vanadium monoboride (space group #62), keeping the MnB lattice | PBEsol+DMFT | largest screened d-shell local moment in the paramagnetic phase 0.000 μ_B | largest instantaneous d-shell magnetic moment 1.742 μ_B | quasiparticle mass enhancement 1.151
FeMn (space group #65), biaxial ε<sub>∥</sub> = -2.4%, (010) plane | PBEsol+DMFT | largest screened d-shell local moment in the paramagnetic phase 0.693 μ_B | largest instantaneous d-shell magnetic moment 2.148 μ_B | quasiparticle mass enhancement 1.840
Co7SnAl4 (space group P-3m1) | PBEsol+DMFT | largest screened d-shell local moment in the paramagnetic phase 0.788 μ_B | largest instantaneous d-shell magnetic moment 1.537 μ_B | quasiparticle mass enhancement 2.245
Al<sub>4</sub>Rh<sub>2</sub>Mn (space group #123), keeping the MnRh<sub>2</sub>Cd<sub>4</sub> lattice | PBEsol+DMFT | largest screened d-shell local moment in the paramagnetic phase 3.443 μ_B | largest instantaneous d-shell magnetic moment 3.606 μ_B
NiZr<sub>2</sub>SbP (space group #194), biaxial ε<sub>∥</sub> = +3.6%, (0001) plane | PBEsol+DMFT | largest screened d-shell local moment in the paramagnetic phase 0.018 μ_B | largest instantaneous d-shell magnetic moment 0.986 μ_B | quasiparticle mass enhancement 1.040
Ni<sub>2</sub>RhCr (space group #119) | PBEsol+DMFT | largest screened d-shell local moment in the paramagnetic phase 1.356 μ_B | largest instantaneous d-shell magnetic moment 2.483 μ_B | quasiparticle mass enhancement 2.082
D022 vanadium trialuminide, biaxial ε<sub>∥</sub> = +1%, (110) plane | PBEsol+DMFT | largest screened d-shell local moment in the paramagnetic phase 0.175 μ_B | largest instantaneous d-shell magnetic moment 1.853 μ_B | quasiparticle mass enhancement 1.267
Mn<sub>5</sub>C<sub>2</sub> (space group #15) | PBEsol+DMFT | largest screened d-shell local moment in the paramagnetic phase 0.701 μ_B | largest instantaneous d-shell magnetic moment 2.134 μ_B | quasiparticle mass enhancement 1.622
Heusler MnCo2Si (space group Fm-3m) | PBEsol+DMFT | largest screened d-shell local moment in the paramagnetic phase 3.275 μ_B | largest instantaneous d-shell magnetic moment 3.481 μ_B
Ag<sub>3</sub>V (space group #139) | PBEsol+DMFT (remark: not the ground state) | largest screened d-shell local moment in the paramagnetic phase 3.498 μ_B | largest instantaneous d-shell magnetic moment 3.632 μ_B
Cr<sub>2</sub>LaSi<sub>2</sub> (space group #139) | PBEsol+DMFT | largest screened d-shell local moment in the paramagnetic phase 2.352 μ_B | largest instantaneous d-shell magnetic moment 2.980 μ_B
CuNaPS<sub>4</sub> (space group #82) | PBEsol+DMFT | largest screened d-shell local moment in the paramagnetic phase 0.162 μ_B | largest instantaneous d-shell magnetic moment 0.509 μ_B
SrNbF6 (space group Fm-3m), -3.6% uniaxial strain along [110], other dimensions held | PBEsol+DMFT | largest screened d-shell local moment in the paramagnetic phase 0.915 μ_B | largest instantaneous d-shell magnetic moment 1.319 μ_B
RuMnSi (space group #8) | PBEsol+DMFT | largest screened d-shell local moment in the paramagnetic phase 2.643 μ_B | largest instantaneous d-shell magnetic moment 2.997 μ_B
FeCoV (space group #129) | PBEsol+DMFT | largest screened d-shell local moment in the paramagnetic phase 1.279 μ_B | largest instantaneous d-shell magnetic moment 2.084 μ_B | quasiparticle mass enhancement 2.656
NbTi<sub>2</sub>CrN<sub>4</sub> (space group #119) | PBEsol+DMFT | largest screened d-shell local moment in the paramagnetic phase 2.459 μ_B | largest instantaneous d-shell magnetic moment 2.851 μ_B
ZnFeMnMo (space group #216), keeping the MoMnFeAl lattice | PBEsol+DMFT | largest screened d-shell local moment in the paramagnetic phase 0.958 μ_B | largest instantaneous d-shell magnetic moment 2.171 μ_B | quasiparticle mass enhancement 1.780
La3TiAl2O9 (space group P-3m1), +3% biaxial strain in the (11-20) plane | PBEsol+DMFT | largest screened d-shell local moment in the paramagnetic phase 0.903 μ_B | largest instantaneous d-shell magnetic moment 1.357 μ_B
Ti2FeIr2PdTl2 (space group P-4m2) | PBEsol+DMFT | largest screened d-shell local moment in the paramagnetic phase 0.653 μ_B | largest instantaneous d-shell magnetic moment 1.882 μ_B | quasiparticle mass enhancement 1.431
RuFeLaBaO<sub>6</sub> (space group #113) | PBEsol+DMFT | largest screened d-shell local moment in the paramagnetic phase 4.248 μ_B | largest instantaneous d-shell magnetic moment 4.340 μ_B
α-molybdenum diboride, biaxial ε<sub>∥</sub> = +1.5%, (11-20) plane | PBEsol+DMFT | largest screened d-shell local moment in the paramagnetic phase 0.156 μ_B | largest instantaneous d-shell magnetic moment 1.749 μ_B | quasiparticle mass enhancement 1.143
nickel(IV) oxide (space group #225) | PBEsol+DMFT | largest screened d-shell local moment in the paramagnetic phase 0.605 μ_B | largest instantaneous d-shell magnetic moment 1.553 μ_B | quasiparticle mass enhancement 1.582
VTaSnS<sub>6</sub> (space group #163) | PBEsol+DMFT | largest screened d-shell local moment in the paramagnetic phase 1.347 μ_B | largest instantaneous d-shell magnetic moment 2.108 μ_B
VInCaF<sub>6</sub> (space group #149) | PBEsol+DMFT | largest screened d-shell local moment in the paramagnetic phase 1.966 μ_B | largest instantaneous d-shell magnetic moment 2.081 μ_B
PtPdCo (space group #44), keeping the CoPdNi lattice | PBEsol+DMFT | largest screened d-shell local moment in the paramagnetic phase 1.072 μ_B | largest instantaneous d-shell magnetic moment 1.700 μ_B | quasiparticle mass enhancement 2.087
AlFeRuCr (space group #216) | PBEsol+DMFT | largest screened d-shell local moment in the paramagnetic phase 1.025 μ_B | largest instantaneous d-shell magnetic moment 2.187 μ_B | quasiparticle mass enhancement 1.964
VBaI<sub>4</sub> (space group #10) | PBEsol+DMFT | largest screened d-shell local moment in the paramagnetic phase 3.018 μ_B | largest instantaneous d-shell magnetic moment 3.095 μ_B
Cu<sub>3</sub>Ni<sub>3</sub>Mn (space group #107) | PBEsol+DMFT | largest screened d-shell local moment in the paramagnetic phase 3.106 μ_B | largest instantaneous d-shell magnetic moment 3.359 μ_B
MnNiZn6 (space group Fm-3m) | PBEsol+DMFT (remark: not the ground state) | largest screened d-shell local moment in the paramagnetic phase 2.270 μ_B | largest instantaneous d-shell magnetic moment 2.741 μ_B
Al<sub>2</sub>NbTi<sub>3</sub> (space group #123) | PBEsol+DMFT | largest screened d-shell local moment in the paramagnetic phase 0.250 μ_B | largest instantaneous d-shell magnetic moment 1.748 μ_B | quasiparticle mass enhancement 1.183
AuFeCaSi<sub>2</sub> (space group #119) | PBEsol+DMFT (remark: not the ground state) | largest screened d-shell local moment in the paramagnetic phase 1.213 μ_B | largest instantaneous d-shell magnetic moment 2.012 μ_B | quasiparticle mass enhancement 2.495
RhNaSe<sub>2</sub> (space group #166) | PBEsol+DMFT | largest screened d-shell local moment in the paramagnetic phase 0.022 μ_B | largest instantaneous d-shell magnetic moment 1.164 μ_B